Calculated properties

PET-OMat-S (machine-learned potential) predicts that Nb2ZrC (space group No. 194) (remark: without LO-TO splitting) has a maximum zone-center phonon frequency (no LO-TO splitting) of 587 1/cm.